Computed values

## 3R-niobium(IV) selenide (#160), two-dimensional crystal, 3-layer
GGA-PBEsol results
N(E) within ~0.2 eV of EF: 0.867 states/eV per atom

## D03 GaMn3, (110) slab, t_film = 4.0 Å
GGA-PBEsol results
remark: not the ground state; doubtful
vacuum work function: 4.84 eV

## alpha-plumbous fluoride, (010) slab, t_film = 7.8 Å
GGA-PBE results
conduction band minimum below the vacuum level: 2.33 eV

## Na2Au intermetallic (#140)
vdW-DF-cx results
remark: doubtful: it includes the strain energy of another functional's geometry
E_f: -0.19 eV atom⁻¹